PET-MAD-S 1.6 (machine-learned potential) predicts that Te substituting for Sb (site 1 of 2) in Al5As3Sb2 [Cm] (1 in 6) has a substitution energy of -0.5 eV.

DFT-r2SCAN predicts that the AlLaGe$_{2}$ (001) surface [Cmcm] (4.7 Å slab) has a ⟨d$_{NN}$⟩ of 2.686 angstrom, a separation of the film's two opposite outermost atomic planes of 2.546 angstrom and a closest atom–atom distance of 2.493 angstrom.

DFT (LDA) gives InAl5 [P4/mmm] a D(E) averaged from about 0.2 eV below to about 0.2 eV above E$_{F}$ of 0.440 states/eV per atom.

DFT-PBEsol predicts that Si at the Bi position (SiBi) in BiInNa$_{2}$I$_{6}$ [R3] (1 out of 4) has a theoretical largest energy gap near the Fermi level of 0.723 eV and a theoretical occupied-unoccupied gap of 0.000 eV.

DFT-HSE06 gives Cd substituting for Mn in CuMnTe2 [P-4m2] (25% Cd) a maximum local spin moment of 4.498 μB.

DFT-HSE06 predicts that CuAgCa$_{4}$N$_{2}$ [Amm2] has a theoretical band-gap energy of 0.0 eV.

OFR2 predicts that Ge at the Sn position (GeSn) in SnIn$_{3}$AuSb [Pmm2] (1 out of 4) has a D(E) averaged from about 0.4 eV below to about 0.4 eV above E$_{F}$ of 0.489 states/eV per atom.

MACE-MPA-0+D3(BJ) (machine-learned potential) predicts that SiGe$_{3}$S$_{8}$ [I-42m] has a bulk modulus B of 21 GPa.

vdW-DF2 predicts that Ge at the Sb position (GeSb) in Ga$_{5}$As$_{3}$Sb$_{2}$ [Cm] (1 out of 6) (remark: doubtful: it includes the strain energy of another functional's geometry) has a substitution energy of 0.3 eV.

optPBE-vdW predicts that Zn$_{2}$Ni$_{3}$Hf [P-3m1] (remark: doubtful: it includes the strain energy of another functional's geometry) has an E$_{form}$ of -0.3 eV per atom.

PET-MAD-S 1.6 (machine-learned potential) gives In$_{4}$AuSb [R-3m] a Hill shear modulus of 9.56 GPa, an E$_{Hill}$ of 26.94 GPa, an elastic tensor component C$_{11}$ of 61.90 GPa, an elastic tensor component C$_{12}$ of 37.86 GPa, an elastic tensor component C$_{13}$ of 41.82 GPa and an elastic tensor component C$_{33}$ of 81.70 GPa.

DFT-r2SCAN gives neutral antisite Mg on the Al sublattice (MgAl) in AlMg$_{3}$B$_{8}$ [P6/mmm] (cell size N$_{atoms}$ = 48) a D(E) averaged from about 0.4 eV below to about 0.4 eV above E$_{F}$ of 0.188 states/eV per atom.

BLYP predicts that P at the S position (PS) (site 1 of 5) in Sn$_{3}$Zr$_{2}$S$_{5}$Se$_{5}$ [P1] (1 out of 10) (remark: doubtful: it includes the strain energy of another functional's geometry) has a substitution energy of 1.7 eV.

optB88-vdW predicts that neutral interstitial Rh (Rh$_\text{i}$) in Zn$_{3}$PtRhIrY$_{3}$ [P3] (27 atoms per supercell, pure elements as reference) (remark: doubtful: it includes the strain energy of another functional's geometry) has a formation enthalpy of 1.6 eV.

DFT-PBEsol gives Ti$_{5}$Hf$_{7}$N$_{16}$ [Pm] a m$_{e}$* of 1.00 m_0.

PBEsol+DMFT predicts that MnCdNa$_{2}$Cl$_{6}$ [R3] has a largest lasting magnetic moment of any d shell in the paramagnetic regime of 4.869 μB and a largest instantaneous d-electron local moment of 4.882 μB.

DFT-HSE06 gives the Mo$_{5}$Ta (10-10) surface [P-3m1] (11.6 Å slab) (remark: doubtful: it includes the strain energy of another functional's geometry) a specific surface energy of 3.4 J/m2.

HSE06+D3(BJ) gives Te at the S position (TeS) in CdI2-type silicon disulfide [P-3m1] (1 out of 48) a substitution energy of 1.8 eV.

r2SCAN+SOC gives a neutral vacant Ta site (VTa) in Nb$_{5}$TaAs$_{2}$P$_{4}$ [P1] (48 atoms per supercell, pure elements as reference) (remark: doubtful: it includes the strain energy of another functional's geometry) a formation enthalpy of 4.5 eV.

rev-vdW-DF2 predicts that the (001) surface of LaIr4B4 [P42/n] (4.0 Å film) has a D(E) averaged from about 0.2 eV below to about 0.2 eV above E$_{F}$ of 0.414 states/eV per atom.

DFT-HSE06 gives GaZnTa$_{4}$C$_{2}$ [P-6m2] (remark: doubtful: it includes the strain energy of another functional's geometry) an E$_{form}$ of -0.6 eV per atom.

PET-OMAD-S (machine-learned potential) predicts that the Mo$_{2}$W$_{2}$Nb$_{3}$ (10-11) surface [R-3m] (11.5 Å slab) has a specific surface energy of 3.2 J/m2.

DFT-r2SCAN gives Pd substituting for Li (3-fold site) in Li2O [Pnma] (12.5% Pd) a total spin moment m$_{s}$ of the cell of 1 μB and a maximum local spin moment of 0.680 μB.

vdW-DF predicts that NiVLaP$_{2}$ [I-4m2] has a magnetization M of 0.4 μB/atom.